Simulation summary

Formula, Space group, Case, Method, Computed band-gap energy [eV]
Sr3MgFe2O9, P-3m1, -1.5% biaxial strain in the (0001) plane, HSE06, 1.27